{"compound": "Ag3IBr2", "space_group": "#44", "method": "r²SCAN+rVV10", "mean Ag Bader volume [Å^3]": 25.0, "mean I Bader volume [Å^3]": 43.0, "mean Br Bader volume [Å^3]": 34.4}
{"compound": "Ba2Fe7O18", "space_group": "#2", "method": "r²SCAN+U", "mean Ba Bader volume [Å^3]": 21.4, "mean Fe Bader volume [Å^3]": 6.6, "mean O Bader volume [Å^3]": 11.6}
{"compound": "Sr8Co8O23", "space_group": "Fmm2", "method": "r²SCAN+U", "mean Sr Bader volume [Å^3]": 15.1, "mean Co Bader volume [Å^3]": 7.4, "mean O Bader volume [Å^3]": 12.0}
{"compound": "Ag3NbS4", "space_group": "#31", "method": "r²SCAN", "mean Ag Bader volume [Å^3]": 21.8, "mean Nb Bader volume [Å^3]": 14.8, "mean S Bader volume [Å^3]": 26.8}
{"compound": "K3AsO3Se", "space_group": "#11", "method": "r²SCAN", "mean K Bader volume [Å^3]": 21.5, "mean As Bader volume [Å^3]": 10.3, "mean O Bader volume [Å^3]": 19.4, "mean Se Bader volume [Å^3]": 42.5}
{"compound": "Pd2AuTe4", "space_group": "#12", "method": "r²SCAN+rVV10", "mean Pd Bader volume [Å^3]": 18.1, "mean Au Bader volume [Å^3]": 21.2, "mean Te Bader volume [Å^3]": 28.3}
{"compound": "La2Y2Co", "space_group": "C2/m", "method": "r²SCAN", "mean La Bader volume [Å^3]": 32.7, "mean Y Bader volume [Å^3]": 29.8, "mean Co Bader volume [Å^3]": 29.7}
{"compound": "CaRu2GeAs", "space_group": "#107", "method": "r²SCAN", "mean Ca Bader volume [Å^3]": 13.5, "mean Ru Bader volume [Å^3]": 19.4, "mean Ge Bader volume [Å^3]": 17.9, "mean As Bader volume [Å^3]": 19.7}
{"compound": "HfV2H4", "space_group": "#88", "method": "r²SCAN", "mean Hf Bader volume [Å^3]": 12.6, "mean V Bader volume [Å^3]": 11.8, "mean H Bader volume [Å^3]": 5.1}
{"compound": "Hf2MnCu", "space_group": "#225", "method": "r²SCAN", "mean Hf Bader volume [Å^3]": 14.6, "mean Mn Bader volume [Å^3]": 18.4, "mean Cu Bader volume [Å^3]": 16.5}
{"compound": "Tl3Sc2UTe6", "space_group": "C2/m", "method": "r²SCAN+rVV10", "mean Tl Bader volume [Å^3]": 31.6, "mean Sc Bader volume [Å^3]": 12.2, "mean U Bader volume [Å^3]": 24.0, "mean Te Bader volume [Å^3]": 41.5}
{"compound": "C17H21N", "space_group": "#2", "method": "r²SCAN+rVV10", "mean C Bader volume [Å^3]": 9.2, "mean H Bader volume [Å^3]": 7.0, "mean N Bader volume [Å^3]": 11.2}
{"compound": "La3Pd4Ga7", "space_group": "#12", "method": "r²SCAN", "mean La Bader volume [Å^3]": 21.3, "mean Pd Bader volume [Å^3]": 21.8, "mean Ga Bader volume [Å^3]": 17.8}
{"compound": "GdVB4", "space_group": "#55", "method": "r²SCAN", "mean Gd Bader volume [Å^3]": 14.3, "mean V Bader volume [Å^3]": 9.2, "mean B Bader volume [Å^3]": 9.4}
{"compound": "BaCuInSn2", "space_group": "#44", "method": "r²SCAN", "mean Ba Bader volume [Å^3]": 27.7, "mean Cu Bader volume [Å^3]": 19.0, "mean In Bader volume [Å^3]": 26.2, "mean Sn Bader volume [Å^3]": 30.2}
{"compound": "ScZrCoCu", "space_group": "#216", "method": "r²SCAN", "mean Sc Bader volume [Å^3]": 10.9, "mean Zr Bader volume [Å^3]": 15.4, "mean Co Bader volume [Å^3]": 20.6, "mean Cu Bader volume [Å^3]": 19.3}